Calculations on a Ca substitutional on Ta in TaN [P-6m2] with RPBE on r2SCAN geometries (remark: not checked against measurements; a structure wasn't relaxed in its final electronic state) yield a defect formation energy of dissolved Ca, chemical potentials fixed by bulk Ca and bulk Ta of 2.78 eV.
With RPBE-D3//r2SCAN+rVV10, we obtain for SiH2(NEt2)2 adsorbed on Ge(100)-(2×1), with one OH and one H on each dimer, and every OH on the same side of the row (coverage 0.39 per nm², reacted: split into SiC8H22N2O (with OH from the surface, unbound) and H (on Ge), 1 Si-H bond opened) (remark: not checked against measurements; other products may be lower) a reactive adsorption energy relative to the gas-phase molecule (negative = exothermic) of -1.57 eV.
Calculations on Zn2SnO4 (P4122) with Hf on 12.5% of the Zn sites (3.1×10²¹ cm⁻³) (periodic array of neutral dopants, site beside 6 O, at the undoped r2SCAN lattice, site symmetry 1, no spin-orbit coupling) with HSE06 on r2SCAN geometries (remark: not checked against measurements; another form is close in energy, and other methods may prefer it) yield a theoretical Ē_IB − E_VBM of the lowest in-gap impurity band of 0.14 eV, a theoretical impurity band bottom of the lowest in-gap band, above the VBM of 0.02 eV, a theoretical upper edge of the lowest in-gap impurity band above the VBM of 0.23 eV, a filling of the lowest impurity band in the gap of 100 %, a PDOS weight on Hf of the lowest in-gap impurity state of 1 % and a weight on atoms neighboring Hf of the lowest impurity band in the band gap of 13 %.
Calculations on the removal of one surface atom as RhCl2(g) on Rh(111) slab, initially bare, with Cl surface coverage of 16.1 atoms per square nanometre (0.75 nm² supercell) with RPBE//r2SCAN+rVV10 (remark: not checked against measurements; a rebuilt layer, which a real surface needn't reach; an upper bound; r2SCAN+rVV10's magnetism here may be an artefact) yield a lowest removal energy found among the sites, with any ligands supplied by the surface of 1.58 eV.
With HSE06 on r2SCAN geometries, we obtain for an O atom (bonded to 3 Ga; 2.52 Å from the defect) at an O vacancy (charge +2; the missing O was bonded to 3 Ga; nearest metals Ga at 1.8 Å, Ga at 2.5 Å, Ga at 2.5 Å, Ga at 2.5 Å and Ga at 3.1 Å) in glassy Ga2O3 (remark: such values missed their lab check; a learned potential made the glass; includes a lasting rearrangement of the glass) a ¹⁷O quadrupole coupling constant (C_Q) of 6.14 MHz.
With HSE06 on r2SCAN geometries, we obtain for an In atom (bonded to 5 O and 1 H; to 6 O without the defect; 2.23 Å from the defect) at an O vacancy holding one H (charge +1; as H on metal; the missing O was bonded to 2 In, 1 Ga and 1 Zn; nearest metals Ga at 2.1 Å, In at 2.2 Å, Zn at 2.3 Å, In at 2.9 Å and Ga at 3.5 Å) in amorphous mixed oxide of indium, gallium and zinc in the atomic proportions 2:3:1 (remark: such values missed their lab check, which had only other elements; a learned potential made the glass; the sign means little, as η is near 1) a QCC C_Q for In-115 of -234 MHz.
Calculations on diamond (space group Fd-3m) doped with 3.12 at.% substitutional aluminum on carbon sites (5.5×10²¹ atoms/cm³) (periodically repeated neutral dopants, lattice constants fixed at the undoped r2SCAN values, no SOC) with HSE06 on r2SCAN geometries (remark: not checked against measurements; its carriers are neither clearly free nor bound; the valence band edge is ill-defined) yield a valence band edge shift due to doping (lowest split component) of -1.493 eV, a spectral weight of the lowest sublevel of the split valence band edge of 28 %, a shift caused by doping in the second lowest of the levels split from the top of the valence band of 1.058 eV and a spectral weight carried by the second-lowest component of the split valence band maximum of 66 %.
Calculations on the reaction TiI4* → TiI3* + I* on Al-terminated γ-TiAl(110) precovered with 3.7 CH3CH(CH2)CH3 per nm² (supercell area of 1.37 nm²) with optB88-vdW//rev-vdW-DF2 (remark: the same calculation in rev-vdW-DF2 missed its lab check on clean surfaces' barriers; the surface itself rearranges; the layer rearranges into a higher form than its reference, and a lower one may exist; may include a further rebuilding of the surface; DFT didn't follow the whole path) yield a transition-state level on the energy profile, with the gas-phase reactant as zero of 0.58 eV.